According to DFT-LDA, the (1 0 1) surface of Mg-Ni compound Mg₂Ni (space group #140) (slab thickness = 4.0 Å) has a work function of 3.73 eV.
At the GGA-PBEsol level, the (10-10) surface of hcp Sc (space group P63/mmc) (17.2 Å film) shows a work function of 3.57 eV. As measured, Sc (hcp, P63/mmc) has a work function of 3.5 eV.
According to GGA-PBE, the (001) surface of TiGeSi (space group C2/c) (6.5 Å film) has a work function of 3.95 eV.
At the GGA-PBE level, the (11-20) surface of CrPtTe2 (space group P-3m1) (8.4 Å film) shows a work function of 4.56 eV.
According to DFT-LDA, the (11-20) surface of Ni-Au-Cu-In compound NiAuCu₂In₂ (space group #156) (slab thickness = 4.4 Å) has a work function of 4.59 eV.
According to RPBE, a sheet of PTaC2 (remark: doubtful) has a work function of 5.58 eV.
According to DFT-LDA, a (001)-oriented slab of RuCoSi₂ (ruthenium cobalt silicide) (slab thickness of about 9 Å) has a work function of 4.79 eV.
According to GGA-PBEsol, the (1 1 0) surface of RuIrSi₂ (ruthenium iridium silicide) (space group #123) (slab thickness = 6.3 Å) has a work function of 5.04 eV.
At the optB88-vdW level, a sheet of BaSnPCl (space group R3m) (4 layers) (remark: doubtful) shows a work function of 3.44 eV.
According to GGA-PBE, the (11-20) surface of La₂NiSi₃ (lanthanum nickel silicide) (space group #187) (slab thickness = 8.1 Å) has a work function of 3.58 eV.
According to GGA-PBE, the Bi_Mo defect in a sheet of ordered W₀.₅Mo₀.₅Te₂ (1-in-6 replacement) has a work function of 4.57 eV.
At the GGA-PBEsol level, the (0001) surface of Au2Ag (space group P-3m1) (14.1 Å film) shows a work function of 5.09 eV.
At the vdW-DF-cx level, the (0 0 1) surface of Co-Cu compound Co₃Cu₂ (space group #71) (slab thickness = 19.0 Å) shows a work function of 4.33 eV.
According to GGA-PBE, the (0 0 1) OsSbS surface (space group #14) (slab thickness = 11.6 Å) has a work function of 4.57 eV.
At the GGA-PBE level, the (100) surface of ZrNiSi2 (space group Pmn21) (3.9 Å film) (remark: doubtful) shows a work function of 4.36 eV.
According to PBE+D4, the (0 1 0) surface of Ca₂GaSb (calcium gallium antimonide) (space group #38) (slab thickness = 4.6 Å) has a work function of 3.00 eV.